Relaxed structures from a DFT study of W on Ga's site in GaAs (F-43m)

They can include metastable forms, forms that only their symmetry keeps from distorting, and reference structures, such as a clean host or a free molecule. Many lattices were held, and may come from another functional. Learned potentials proposed many of the starting structures, and made any amorphous part.

A supercell with the defect (108 As, 107 Ga and 1 W atoms, net moment 3 μB), relaxed in HSE06:
216
Lattice="0 0 -17.0037 17.0042 0 0 0 -17.0043 0" pbc="T T T"
Ga 2.824 -14.184 -17.002
Ga 14.124 -14.124 -16.997
Ga 0.004 -5.668 -17
Ga 5.677 -5.677 -17.001
Ga 2.858 -2.858 -16.991
Ga 14.182 -2.824 -17.001
Ga 5.667 -0.004 -17
As 1.421 -15.651 -15.584
As 7.085 -15.588 -15.587
As 12.753 -15.588 -15.589
As 4.245 -12.762 -15.587
As 9.919 -12.752 -15.587
As 15.587 -12.753 -15.589
As 1.416 -9.92 -15.587
As 7.084 -9.922 -15.587
As 12.752 -9.919 -15.587
As 4.254 -7.089 -15.585
As 9.922 -7.084 -15.587
As 15.588 -7.085 -15.587
As 1.425 -4.26 -15.579
As 7.089 -4.254 -15.585
As 12.761 -4.246 -15.586
As 4.26 -1.425 -15.58
As 9.92 -1.416 -15.588
As 15.649 -1.421 -15.581
Ga 0.003 -14.183 -14.18
Ga 5.67 -14.174 -14.167
Ga 11.337 -14.171 -14.17
Ga 2.833 -11.339 -14.171
Ga 8.502 -11.338 -14.169
Ga 14.171 -11.337 -14.17
Ga 0.001 -8.503 -14.169
Ga 5.67 -8.506 -14.168
Ga 11.337 -8.502 -14.169
Ga 2.839 -5.676 -14.165
Ga 8.506 -5.67 -14.168
Ga 14.174 -5.67 -14.167
Ga 5.676 -2.839 -14.165
Ga 11.339 -2.833 -14.171
Ga 8.503 -0.001 -14.169
Ga 14.184 -0.001 -14.179
Ga 0.013 -2.859 -14.143
Ga 2.859 -0.014 -14.146
As 9.92 -15.588 -12.754
As 15.589 -15.589 -12.752
As 1.418 -12.761 -12.758
As 7.085 -12.753 -12.754
As 12.754 -12.754 -12.754
As 4.251 -9.923 -12.753
As 9.918 -9.918 -12.755
As 15.588 -9.92 -12.754
As 7.086 -7.086 -12.753
As 12.753 -7.085 -12.753
As 4.254 -4.253 -12.75
As 9.923 -4.251 -12.753
As 12.761 -1.417 -12.759
As 4.267 -15.588 -12.737
As 1.419 -7.089 -12.749
As 15.587 -4.267 -12.737
As 1.424 -1.425 -12.744
As 7.089 -1.419 -12.75
Ga 2.837 -14.174 -11.334
Ga 8.502 -14.171 -11.337
Ga 14.171 -14.171 -11.338
Ga -0.001 -11.341 -11.34
Ga 5.668 -11.338 -11.336
Ga 11.335 -11.336 -11.339
Ga 2.836 -8.506 -11.334
Ga 8.503 -8.503 -11.336
Ga 14.171 -8.502 -11.336
Ga 0.003 -5.677 -11.327
Ga 5.67 -5.67 -11.334
Ga 11.338 -5.668 -11.335
Ga 2.839 -2.839 -11.328
Ga 8.506 -2.836 -11.334
Ga 14.174 -2.837 -11.334
Ga 0.004 -0.004 -11.336
Ga 5.677 -0.003 -11.327
Ga 11.341 0 -11.34
As 1.417 -15.588 -9.919
As 7.088 -15.586 -9.916
As 12.753 -15.587 -9.92
As 4.251 -12.753 -9.919
As 9.917 -12.751 -9.922
As 15.587 -12.754 -9.92
As 1.417 -9.922 -9.92
As 7.084 -9.919 -9.92
As 12.751 -9.917 -9.922
As 4.251 -7.086 -9.918
As 9.919 -7.084 -9.92
As 15.586 -7.088 -9.916
As 1.419 -4.254 -9.914
As 7.086 -4.251 -9.918
As 12.753 -4.251 -9.919
As 4.254 -1.419 -9.914
As 9.922 -1.417 -9.92
As 15.588 -1.417 -9.919
Ga 0.001 -14.169 -8.503
Ga 5.667 -14.171 -8.502
Ga 11.333 -14.169 -8.507
Ga 2.835 -11.337 -8.502
Ga 8.501 -11.336 -8.503
Ga 14.169 -11.333 -8.507
Ga 0.001 -8.5 -8.505
Ga 5.668 -8.503 -8.501
Ga 11.336 -8.501 -8.503
Ga 2.836 -5.67 -8.498
Ga 8.503 -5.668 -8.501
Ga 14.171 -5.667 -8.502
Ga 0.001 -2.835 -8.501
Ga 5.67 -2.836 -8.498
Ga 11.338 -2.834 -8.502
Ga 2.835 -0.001 -8.501
Ga 8.5 -0.001 -8.505
Ga 14.169 -0.001 -8.503
As 4.251 -15.588 -7.084
As 9.909 -15.583 -7.095
As 15.585 -15.585 -7.088
As 1.417 -12.752 -7.086
As 7.082 -12.751 -7.087
As 12.748 -12.749 -7.092
As 4.249 -9.918 -7.086
As 9.917 -9.917 -7.087
As 15.583 -9.909 -7.096
As 1.416 -7.084 -7.082
As 7.084 -7.084 -7.085
As 12.751 -7.082 -7.087
As 4.251 -4.251 -7.081
As 15.588 -4.25 -7.084
As 9.918 -4.249 -7.086
As 1.416 -1.416 -7.084
As 7.084 -1.416 -7.082
As 12.752 -1.416 -7.085
Ga 17.002 -17.001 -5.67
Ga 2.834 -14.171 -5.668
Ga 8.497 -14.169 -5.671
Ga 14.165 -14.165 -5.678
Ga 0 -11.318 -5.686
Ga 5.665 -11.335 -5.669
Ga 11.333 -11.333 -5.671
Ga 2.834 -8.502 -5.666
Ga 8.501 -8.501 -5.668
Ga 14.169 -8.497 -5.671
Ga -0.001 -5.664 -5.663
Ga 5.668 -5.668 -5.666
Ga 11.335 -5.665 -5.669
Ga 2.833 -2.833 -5.665
Ga 8.502 -2.834 -5.666
Ga 14.171 -2.834 -5.668
Ga 5.664 0.001 -5.663
Ga 11.319 0.001 -5.685
As 1.415 -15.587 -4.252
As 7.083 -15.587 -4.251
As 12.724 -15.577 -4.28
As 4.25 -12.754 -4.251
As 9.912 -12.749 -4.256
As 15.577 -12.723 -4.28
As 1.417 -9.919 -4.252
As 7.082 -9.917 -4.253
As 12.748 -9.912 -4.256
As 4.251 -7.085 -4.251
As 9.917 -7.082 -4.253
As 15.587 -7.084 -4.251
As 7.085 -4.251 -4.251
As 12.754 -4.25 -4.25
As 9.919 -1.416 -4.252
As 15.588 -1.414 -4.251
As 1.417 -4.245 -4.243
As 4.245 -1.418 -4.243
Ga 0.006 -14.124 -2.88
Ga 14.124 -0.007 -2.881
Ga 5.666 -14.171 -2.833
Ga 11.327 -14.165 -2.839
Ga 2.834 -11.337 -2.833
Ga 8.497 -11.333 -2.835
Ga 14.165 -11.326 -2.839
Ga 0.001 -8.501 -2.835
Ga 5.667 -8.502 -2.833
Ga 11.333 -8.497 -2.835
Ga 2.837 -5.67 -2.831
Ga 8.502 -5.667 -2.833
Ga 14.171 -5.666 -2.833
Ga 0.002 -2.824 -2.82
Ga 5.67 -2.837 -2.831
Ga 11.337 -2.834 -2.833
Ga 2.824 -0.002 -2.822
Ga 8.501 -0.001 -2.835
As 15.483 -15.483 -1.521
As 4.251 -15.589 -1.415
As 9.916 -15.585 -1.419
As 1.414 -12.753 -1.417
As 7.083 -12.753 -1.417
As 12.724 -12.724 -1.427
As 4.25 -9.92 -1.417
As 9.909 -9.909 -1.421
As 15.585 -9.916 -1.419
As 1.417 -7.086 -1.416
As 7.088 -7.088 -1.418
As 12.753 -7.084 -1.417
As 4.266 -4.266 -1.417
As 9.92 -4.25 -1.417
As 15.589 -4.251 -1.415
As 1.421 -1.419 -1.355
As 7.085 -1.417 -1.416
As 12.753 -1.415 -1.417
W 16.914 -16.916 -0.089
Ga 11.334 -17.002 -0.003
Ga 8.501 -14.169 0.001
Ga 5.664 -11.341 -0.001
Ga 11.319 -11.319 -0.001
Ga 17.001 -11.333 -0.003
Ga 2.835 -8.503 0.001
Ga 8.499 -8.5 0.001
Ga 14.169 -8.501 0.001
Ga 11.341 -5.664 -0.001
Ga 8.503 -2.835 0.001
